We ran r²SCAN+rVV10 on HNMe2 adsorbed on bare monoclinic WO3(001) (intact molecule, surface coverage 0.92 nm^-2) and found that its deformation energy of the surface is 0.27 eV, its deformation energy of the adsorbate is 0.07 eV, its interaction energy of the deformed adsorbate and surface is -2.00 eV and its nonlocal dispersion term of the adsorption energy is -0.39 eV.
When the reaction H2S → SH* + H* (dissociative adsorption) on bare rutile TiO2(110) (1.15 nm² cell) is calculated with r²SCAN+rVV10 (remark: this method missed its lab check on barriers; sensitive to the slab's thickness), the activation barrier (from the adsorbed state) is 0.12 eV, the transition-state energy (relative to the separated reactants) is -0.69 eV and the reverse barrier is 0.32 eV.
When the etch step *GaCl + HF(g) → *GaCl-F + H (on 1 N) (HF splitting its H-F bond) on GaN(0001) with Cl:Ga(top) = 3:4 (Ga site, starting bonds (Å): N 1.94, N 1.95, N 1.97, Cl 2.17, cell 1.05 nm²) is calculated with r²SCAN+rVV10 (remark: the polar slab has an unscreened field; the saddle covers only a later part of the step), the Ga-F distance at the transition state (a bond that the reaction forms) is 1.87 Å, the F-H distance at the transition state (a bond that the reaction breaks) is 1.18 Å and the lower bound on the transition state's imaginary frequency is 822 cm-1.
We ran r²SCAN+rVV10 on nitrogen-modified NiSi(010) (initially bare, 0.9 adsorbed N/nm², Pnma indexing with b as the smallest lattice constant) (in-plane supercell area: 1.13 nm2) (remark: a rebuilt layer, which a real surface needn't reach; from a provisional projection; the starting surface has a lower form) and found that its mean ICOHP of the intact back bonds to Si before the modification (surface Ni bonded to 1 N of the added atoms) is -1.94 eV and its mean ICOHP of the intact back bonds to Si after the modification (surface Ni bonded to 1 N of the added atoms) is -1.87 eV.
We ran DFT (r2SCAN) on InN (space group P6_3mc) doped with 4.5×10²⁰ cm⁻³ of Se replacing 1.39% of the N atoms (periodic dopants in charge state q = 0, undoped lattice parameters from r2SCAN, w/o SOC) (remark: not checked against measurements) and found that its band velocity relative to the undoped band's (corrected for the array's band folding, at the Fermi surface) is 1, its spectral weight kept by the unfolded band (at the Fermi surface) is 99 %, its share of the band on Se (at the Fermi surface) is 0.6 % and its share of the band on the replaced atom before doping (at the Fermi surface) is 0.8 %.
When an adlayer of tmeda on Al-terminated Ni2Al3(10-11) (1.21 nm² cell, tmeda: tetramethylethylenediamine) is calculated with RPBE//rev-vdW-DF2 (remark: not checked against measurements), the mean adsorption energy per adsorbate (negative if bound) (0.8 per nm²) is -0.19 eV, the mean adsorption energy per adsorbate (negative if bound) (1.7 per nm²) is 0.08 eV and the mean adsorption energy per adsorbate (negative if bound) (2.5 per nm²) is 0.20 eV.
We ran rev-vdW-DF2 on CH4 adsorbed on the (010) surface of ScSi with mixed Sc/Si termination (lattice parameters c < a < b) (remark: this method missed its lab check on binding energies) and found that its harmonic free energy of adsorption at 10 Pa (200 °C) is 0.64 eV, its harmonic free energy of adsorption at 10 Pa (300 °C) is 0.82 eV and its harmonic free energy of adsorption at 10 Pa (400 °C) is 0.99 eV.
When Cr on Re's site in Re (space group P63/mmc) is calculated with RPBE on r²SCAN geometries (remark: not checked against measurements), the solution energy (against bulk Cr) is 0.62 eV.
We ran r²SCAN+rVV10//rev-vdW-DF2 on the reaction CH3OH* → CH3* + OH* on Ru(0001) precovered with 2.9 tmm per nm² (1.02 nm² cell, tmm: trimethylenemethane) (remark: not checked against measurements) and found that its reaction energy (each species adsorbed separately) is -0.85 eV.
We ran HSE06 on r²SCAN geometries on a Zn atom (bonded to 4 O; 3.58 Å from the defect) at interstitial H (charge -1; as H on metal; nearest metals Zn at 1.7 Å, In at 1.9 Å, In at 2.8 Å, Zn at 2.8 Å and Zn at 2.9 Å) in amorphous oxide of In and Zn in the atomic ratio 1:5 (remark: such values missed their lab check; a learned potential made the glass; usually not the lowest form at this charge) and found that its quadrupole coupling C_Q of ⁶⁷Zn is 12.9 MHz.
When Nb migration by the vacancy mechanism in ScAl (space group Pm-3m) (on Al's site, paired with a vacancy of Al) is calculated with RPBE on r²SCAN geometries (remark: not checked against measurements), the solute-vacancy binding energy (positive if they attract) is -0.13 eV.
When Si2H6 adsorbed on Si-terminated C54-TiSi2(111) precovered with 3.9 (Cp) per nm² (1.82 nm² cell) is calculated with optB88-vdW//rev-vdW-DF2 (remark: the same calculation in rev-vdW-DF2 missed its lab check on clean surfaces; an adsorbed state may be short-lived; the layer has a lower arrangement that the search missed; the clean surface's cell may differ in width; it binds differently on the clean surface), the change in adsorption energy from the clean surface (positive if weaker) is 0.05 eV.
When a defect pair of oxygen at the carbon position and phosphorus at the silicon position in 4H-silicon carbide (space group P6_3mc, no. 186) (4H polytype, charge +2, Cs symmetry, local vibrational mode: the only one, mostly of atoms other than the defect's P and O, in a phonon gap) is calculated with RPBE at r²SCAN's lattice (remark: its lab check passed, but had no case like this), the harmonic wavenumber is 715 cm-1.
When an H atom (neighbours Ga at 1.56 Å (which has 3 O), In at 2.22 Å (4 O); nearest O at 2.43 and 2.44 Å) at an O vacancy with one H 2.8 Å away (charge -1; as H on metal; the missing O was bonded to 2 In and 2 Ga; the metals nearest to the vacant site are In at 1.8 Å, Ga at 1.9 Å, In at 2.2 Å, Ga at 2.5 Å and Ga at 3.6 Å) in amorphous oxide of In and Ga in the atomic ratio 2:1 is calculated with LAK on r²SCAN geometries (remark: such values missed their lab check, which had only other elements; a learned potential made the glass; metals trap two of the electrons, and in HSE06 such forms are almost never as stable as charge +1; includes a lasting rearrangement of the glass), the quadrupole coupling C_Q of ²H is 0.089 MHz and the field-gradient asymmetry η is 0.12.
When the gas-phase formation of SnH3Cl and HCl from SnH2Cl2 and H2 by protonolysis is calculated with transition-state theory with Eckart tunneling on ωB97M-V//ωB97X-D3(BJ) (remark: this method missed its lab check on rates), the log10 of the rate constant in cm³ molecule⁻¹ s⁻¹ (100 °C, high-pressure limit) is -36.5, the log10 of the rate constant in cm³ molecule⁻¹ s⁻¹ (200 °C, high-pressure limit) is -31.3, the log10 of the rate constant in cm³ molecule⁻¹ s⁻¹ (300 °C, high-pressure limit) is -27.9 and the log10 of the rate constant in cm³ molecule⁻¹ s⁻¹ (400 °C, high-pressure limit) is -25.4.
When the Si dangling bond with one O and two C back-bonds close to the interface between a SiO2 overlayer and 3C-SiC(001) (0.7 Å into the 3C-SiC from interface 1, total charge 0, reaction: Si• + H2 → Si-H + H) is calculated with LC-ωPBE (remark: one path at one site in one model; the same calculation in HSE06 missed its lab check), the forward barrier is 0.69 eV, the reverse barrier is 0.14 eV and the reaction energy (final less initial state) is 0.56 eV.
When an O atom (bonded to 2 Ga and 1 Zn; 2.67 Å from the defect) at an O vacancy (charge 0; the missing O was bonded to 2 Ga and 1 Zn; nearest metals Ga at 1.6 Å, Ga at 1.6 Å, Zn at 2.3 Å, Ga at 2.9 Å and Ga at 3.2 Å) in amorphous oxide of Ga and Zn in the atomic ratio 5:1 is calculated with LAK on r²SCAN geometries (remark: such values missed their lab check; a learned potential made the glass), the quadrupole coupling C_Q of ¹⁷O is 5.28 MHz.
We ran PBEsol on r²SCAN+rVV10 geometries on a shorted capacitor of wurtzite Al0.67Sc0.33N (0001) between Pt(111) electrodes (8 cation planes thick, ordered alloy with zigzag chains of the rarer cation, fcc Pt strained to fit the film, single domain, with In in place of all the outermost cations at its top interface, polarized toward the top interface) (remark: not checked against measurements; a band edge is near the Fermi level in r2SCAN+rVV10, so carriers may spill into the film) and found that its shift of the top interface's electron barrier from the stoichiometric interface's is 1.00 eV.
We ran DFT (r2SCAN) on an extra Mn atom in amorphous HfO2 (charge +2, mean over cells' lowest sites) (remark: this method missed its lab check; a learned potential made the glass) and found that its distance from Mn to its nearest atom is 1.97 Å.
When an N atom (bonded to 2 C and Si, and to In of the surface; one of 2 alike) of intact adsorbed SiMe2(NMe2)2 on bare bixbyite In2O3(111) (coverage 0.56 per nm²) is calculated with HSE06 ΔSCF on r²SCAN+rVV10 geometries (remark: its lab check passed, but had no case like this), the core-level N 1s binding energy (from the vacuum level of the adsorbate-free surface, calibrated to one measured line) is 404.93 eV.
We ran PBEsol ΔSCF on r²SCAN+rVV10 geometries on a C atom (bonded to 3 H and N; one of 3 alike) of intact adsorbed AlH3(NMe3) on α-Al2O3 (0001) (hydroxylated, bridging OH: 15.3 nm⁻²) (at a coverage of 0.73/nm²) (remark: its lab check passed, but had no case like this) and found that its core-level C 1s binding energy (from the vacuum level of the adsorbate-free surface, calibrated to one measured line) is 290.85 eV.
When the reaction O-H* + O-GaEt2* → (O)2GaEt* + C2H6 (later ligand exchange; following O-H* + GaEt3 → O-GaEt2* + C2H6; the grafted Ga is bonded to two O of the surface) on amorphous InGaZnO4 with 6.9 OH per nm² (1.16 nm² cell) is calculated with transition-state theory on RPBE//r²SCAN+rVV10 (remark: r2SCAN+rVV10 missed its lab check on barriers; a higher saddle may lie on the way; a lower path may exist; one patch of a glass that a learned potential made), the log10 of the rate constant of crossing the barrier in s⁻¹ (100 °C) is -9.6, the log10 of the rate constant of crossing the barrier in s⁻¹ (200 °C) is -5.1, the log10 of the rate constant of crossing the barrier in s⁻¹ (300 °C) is -2.1 and the log10 of the rate constant of crossing the barrier in s⁻¹ (400 °C) is 0.0.
We ran PBEsol on rescaled r²SCAN geometries on cleavage through a sheet of Si on Co sites in the (111) plane of CoSi2 (space group Fm-3m) (fluorite-type structure, 2.05 Si per nm² or 1 per 4 primitive cells of the plane, neutral cell, cut between atomic planes 1.53 Å apart, with Si outermost on both sides) (remark: not checked against measurements) and found that its change in the rigid work of separation per Si atom (from the pure crystal's) is -0.64 eV, its peak traction (in rigid separation, estimated at r2SCAN's peak opening) is 28.6 GPa and its relative change in the peak traction (from the pure crystal's, estimated at r2SCAN's peak opening) is -1.9 %.
When an intermediate of the gas-phase ligand exchange VOCl3 + AlI3 → VOCl2I + AlClI2 (singlet, with both the old and the new bonds) is calculated with PW6B95-D3(BJ)//ωB97X-D3(BJ) (remark: not checked against measurements), the enthalpy at 298 K relative to the separated reactants is -48.8 kJ/mol.